First-principles data

[HSE06] CaBi2O4 (C2/m), Mg substituting for Bi, 1 in 8: computed largest energy gap near the Fermi level = 2.536 eV, computed ε(lowest unoccupied) − ε(highest occupied) = 0.000 eV, total magnetization of the cell = 1 Bohr magnetons, maximum site-projected spin moment = 0.193 Bohr magnetons
[DD-r2SCANH] cubic TiMnPtAl (F-43m), substitutional Co on the Pt site, 1 in every 8 substituted: computed largest energy gap near the Fermi level = 0.238 eV, computed ε(lowest unoccupied) − ε(highest occupied) = 0.238 eV, total magnetization of the cell = 5 Bohr magnetons, maximum site-projected spin moment = 4.145 Bohr magnetons
[HSE06] trigonal Mg2Cd4SeTe5 (P3m1), substitutional I on the Te site (site 1 of 5), 1 in every 15 substituted: computed largest energy gap near the Fermi level = 1.153 eV, computed ε(lowest unoccupied) − ε(highest occupied) = 0.000 eV
[DD-PBE0] rhombohedral Mg2CdZn4O7 (R3m): computed largest energy gap near the Fermi level = 2.698 eV, computed ε(lowest unoccupied) − ε(highest occupied) = 2.698 eV
[HISS] angelellite (Fe4As2O11), neutral Fe vacancy (site 2 of 2), periodic cell with 34 atoms (remark: not the ground state): computed largest energy gap near the Fermi level = 1.602 eV, computed ε(lowest unoccupied) − ε(highest occupied) = 1.602 eV, total magnetization of the cell = 32 Bohr magnetons, maximum site-projected spin moment = 4.224 Bohr magnetons
[HSE06] Rb2SrCaAs2 (P-4m2), neutral Sr vacancy, 24-atom cell: computed largest energy gap near the Fermi level = 0.784 eV, computed ε(lowest unoccupied) − ε(highest occupied) = 0.000 eV, total magnetization of the cell = 2 Bohr magnetons, maximum site-projected spin moment = 0.200 Bohr magnetons
[HSE06] cubic scandium(III) oxide, substitutional Lu on the Sc site (site 1 of 2), 1 in every 16 substituted: computed largest energy gap near the Fermi level = 5.656 eV, computed ε(lowest unoccupied) − ε(highest occupied) = 5.656 eV; vs observed: undoped Sc2O3 (Ia-3): band gap = 6.0 eV (approximate)
[HSE06] Mg3Cd2ZnSe6 (P3m1), Cl substituting for Se (next to 1 Mg and 3 Zn), 1 in 24 (remark: doubtful: a missing or small moment may come from starting with too little spin, or none): computed largest energy gap near the Fermi level = 1.595 eV, computed ε(lowest unoccupied) − ε(highest occupied) = 0.000 eV, total magnetization of the cell = 0.000 Bohr magnetons, maximum site-projected spin moment = 0.000 Bohr magnetons
[HSE06] rhombohedral Na2TlBiI6 (R3), neutral I vacancy (site 1 of 2), periodic cell with 30 atoms: computed largest energy gap near the Fermi level = 1.500 eV, computed ε(lowest unoccupied) − ε(highest occupied) = 1.500 eV, total magnetization of the cell = 1 Bohr magnetons, maximum site-projected spin moment = 0.418 Bohr magnetons
[HISS] FrTl3I4 (Cmmm), In substituting for Tl (site 1 of 2), 1 in 12: computed largest energy gap near the Fermi level = 2.880 eV, computed ε(lowest unoccupied) − ε(highest occupied) = 2.880 eV
[DSH] trigonal Sc2H2ClBr3 (P3m1), substitutional Se on the Br site (site 3 of 3), 1 in every 12 substituted (remark: doubtful: the cells may be in different spin or electronic states, so their differences needn't come from the stated change): computed largest energy gap near the Fermi level = 3.612 eV, computed ε(lowest unoccupied) − ε(highest occupied) = 0.000 eV, total magnetization of the cell = 0.500 Bohr magnetons, maximum site-projected spin moment = 0.265 Bohr magnetons
[r2SCAN] Cd3SSe2 (P31m), N substituting for Se (site 2 of 2), 25% N: computed largest energy gap near the Fermi level = 0.926 eV, computed ε(lowest unoccupied) − ε(highest occupied) = 0.000 eV
[LDA] hexagonal GeC (germanium carbide) (P63/mmc): computed largest energy gap near the Fermi level = 0.429 eV, computed ε(lowest unoccupied) − ε(highest occupied) = 0.429 eV
[HSE06] VOF2 (Pnn2), Cl substituting for O, 1 in 8: computed largest energy gap near the Fermi level = 3.118 eV, computed ε(lowest unoccupied) − ε(highest occupied) = 3.118 eV, total magnetization of the cell = 9 Bohr magnetons, maximum site-projected spin moment = 1.595 Bohr magnetons
[LDA] orthorhombic CdZnO2 (Cmmm), neutral O vacancy (next to 2 Zn), periodic cell with 32 atoms: computed largest energy gap near the Fermi level = 1.145 eV, computed ε(lowest unoccupied) − ε(highest occupied) = 1.145 eV
[evGW0@r2SCAN] RbK2Bi (Fm-3m), neutral Rb-on-K antisite, 32-atom cell: computed largest energy gap near the Fermi level = 0.909 eV, computed ε(lowest unoccupied) − ε(highest occupied) = 0.909 eV